Within PBE, the (0001) surface of NbC (space group P63/mmc) (11.1 Å film) is found to have a WF of 3.6 eV. When NbC (Fm-3m) is measured, the work function is 3.8 eV.
the t-tellurium(101̄1) surface (d_slab = 5.3 Å) was studied in PBEsol, where its E_surf equals 0.4 J m⁻².
The (001) surface plane of caesium triiodide (CsI₃) (space group #62) (d_slab = 15.7 Å) was studied in PBE, where its ionisation energy equals 6.1 eV.
MoNiSi (space group #216) was studied in PBE, where its a equals 5.604 Å.
Within WC, In6AlGaP2Sb6 (space group Imm2) is found to have a cell volume per atom of 31 Å³ per atom.
Within SevenNet-0+D3(BJ) (machine-learned potential), Ti₂SnSi₃O₁₂ (space group #1) is found to have a ΔHf of -2.7 eV/atom.
Within PET-OMAD-S+D3(BJ) (machine-learned potential), a nanosheet of InGaSe₂ (space group #160) (2 layers thick) is found to have a cleavage energy of 0.5 J m⁻².
Nb₃MoCo₈ (space group #115) was studied in r2SCAN, where its magnetic moment per atom equals 1.2 Bohr magnetons per atom.
Within revPBE+D3(BJ), Li₂GaAlO₄ (space group #12) is found to have a hole conductivity effective mass (directional harmonic mean) of 1.159 m0.
Within LDA, NaAlSSe (space group #160) is found to have a C33 of 98.28 GPa and a C44 of 32.77 GPa.
Within r2SCAN+rVV10, a substitutional Br impurity at the Se site (site 3 of 3) in W₂SSe₃ (space group #156) (16.7% Br-doped) is found to have a computed energy separation between the highest filled and lowest empty states of 0.000 eV.
Within PBEsol, Ga2AlBP4 (space group Cm) (remark: doubtful) is found to have an average high-frequency dielectric constant of 10.38 and a mean long-wavelength refractive index of 3.222.
Within r2SCAN, a neutral Al-on-In antisite (site 2 of 4) in In4AlPAs4 (space group Cm) (30-atom cell, from the pure elements) is found to have an E_form of -0.4 eV.
Nb₈C₇N (space group #164) was studied in SevenNet-0 (machine-learned potential), where its Voigt–Reuss–Hill shear modulus equals 90.87 GPa, its E_Hill equals 247.1 GPa, its Γ-point frequency of the computational cell's topmost phonon branch equals 640.1 1/cm, its ΔE_mix vs. P63/mmc NbN and P63/mmc NbC equals -10.23 meV/atom, its isotropic Poisson ratio (VRH) equals 0.359 and its polycrystalline longitudinal sound velocity equals 7.342 km/s.
the monoclinic aluminum orthoniobate(001) surface (d_slab = 12.4 Å) was studied in SevenNet-l3i5 (machine-learned potential), where its E_surf equals 0.7 J m⁻².
Within r2SCAN, the Sc₃Pb(100) surface (space group #139) (d_slab = 6.5 Å) is found to have a N(E) within ~0.2 eV of EF of 1.458 states/eV per atom.
A nanosheet of In₅GaTe₆ was studied in HSE06@PBE, where its ionisation energy equals 5.7 eV.
ZrSnS2Se2 (space group P2/m) was studied in rev-vdW-DF2, where its N(E) within ~0.2 eV of EF equals 0.238 states/eV per atom.
A neutral Hf monovacancy in rock-salt hafnium(IV) carbide (space group #225) (supercell of 32 atoms, under carbon-rich conditions) was studied in r2SCAN, where its E_form equals 7.2 eV.
trigermanium tetranitride (Ge₃N₄) (space group #220) was studied in HSE06@PBE, where its computed bandgap equals 3.3 eV.
HfGeZr₂O₈ (space group #111) was studied in vdW-DF-C09 (remark: doubtful: it includes the strain energy of another functional's geometry), where its ΔE_mix vs. Pban HfZrO₄ and Pban GeZrO₄ equals -39.58 meV/atom.
Within PET-MAD-S 1.6 (machine-learned potential), a substitutional Bi impurity at the Pb site (site 1 of 5) in Pb₅S₃SeTe (space group #160) (sublattice concentration 1/20) is found to have a substitutional energy of 1.1 eV.
the TaMoCN(112̄0) surface (space group #187) (d_slab = 10.8 Å) was studied in PBEsol, where its E_surf equals 1.5 J m⁻².
Within r2SCAN+rVV10, BaFe2S4 (space group I4/m) (remark: doubtful: it includes the strain energy of another functional's geometry) is found to have a ΔHf of -0.9 eV/atom.